GGA-PBEsol run on CdF2 (cadmium fluoride) [P42/mnm], (001)-plane biaxial strain: +2.4%, cell clamped out of plane finished: CBM effective mass = 0.43 m₀; vs measured: unstrained CdF2 (Fm-3m): electron mass 0.4 m_e
GGA-PBEsol run on tetragonal BaO2 [I4/mmm] finished: CBM effective mass = 0.54 m₀
r²SCAN run on CaO2 (calcium peroxide) [I4/mmm] finished: CBM effective mass = 1.38 m₀
rVV10 run on Ge4STeSe2 [Pm], -1.5% biaxial strain in the (001) plane finished: CBM effective mass = 0.26 m₀
r²SCAN run on O6 Pb3 Te1 [Cmcm] finished: CBM effective mass = 0.54 m₀
TASK run on SrGa2As2 [P21/c], -1% biaxial strain in the (001) plane finished: CBM effective mass = 0.38 m₀
r²SCAN+D4 run on CuHFCl [R3m], -1% biaxial strain in the (0001) plane finished: CBM effective mass = 0.40 m₀
GGA-PBEsol run on Ba2CaAs2 [Cmc21] finished: CBM effective mass = 0.38 m₀
r²SCAN run on Cl1 F2 La2 Sb1 [P4mm] finished: CBM effective mass = 0.25 m₀
PW91 run on Ge1 N8 Si1 Sn2 Zn4 [P1], (001)-plane biaxial strain: -3%, cell clamped out of plane finished: CBM effective mass = 0.18 m₀
LAK run on SnPtS2Se2 [P-3m1] finished: CBM effective mass = 0.36 m₀
GFN1-xTB (tight binding) run on Se7 Te1 W4 [P3m1] finished: CBM effective mass = 0.57 m₀
GGA-PBEsol run on Al3 As1 Sb2 [P3m1] finished: CBM effective mass = 0.10 m₀
GGA-PBE run on O6 Pb1 Sr1 Zr2 [Pmm2], under biaxial strain of -0.8% in the (010) plane (remark: doubtful) finished: CBM effective mass = 1.23 m₀
PBE+D3(BJ) run on B1 N2 Sb1 [R3] finished: CBM effective mass = 1.24 m₀
GLLB-SC run on Be2 Cd4 Se1 Te5 [Pmm2] finished: CBM effective mass = 0.16 m₀
GGA-PBE run on O6 Pb2 Sn1 Zr1 [Pmm2], uniaxial ε_[100] = +1.5%, ε⊥ = 0 finished: CBM effective mass = 0.37 m₀
GGA-PBEsol run on O5 Sb1 Ta1 [P2/m], under biaxial strain of +2.4% in the (001) plane finished: CBM effective mass = 0.25 m₀
LDA (VWN) run on monoclinic hafnia [P21/c], (100)-plane biaxial strain: -1.5%, cell clamped out of plane finished: CBM effective mass = 1.37 m₀
GGA-PBE run on Al1 Ga2 In1 O6 [Cm] finished: CBM effective mass = 0.23 m₀
GGA-PBEsol run on K1 Li1 Nb2 O6 [R32] finished: CBM effective mass = 0.48 m₀
r²SCAN run on Hf2 Pt2 S7 Se1 [Cm], fixed Hf2Sn2S7Se cell finished: CBM effective mass = 0.49 m₀
GGA-PBE run on fluorite-type strontium chloride [Fm-3m], (001)-plane biaxial strain: +2%, cell clamped out of plane finished: CBM effective mass = 0.39 m₀
GGA-PBE run on LiLaW2O8 (lithium lanthanum tungstate) [I-4] finished: CBM effective mass = 1.89 m₀